r²SCAN+rVV10 gives Pb5Cr2V2O16 in C2 a magnetic moment of 0.0 Bohr magnetons per atom.